{"compound": "rhenium impurity at the CSL Σ5 (310)[001] symmetric tilt boundary in fcc copper", "system": "areal solute density 1/0.81 nm⁻²", "method": "GGA-PBEsol", "remark": "the same calculation in r2SCAN missed its lab check", "E_seg,min (from a bulk Cu substitutional site, negative if bound) [eV]": -0.40}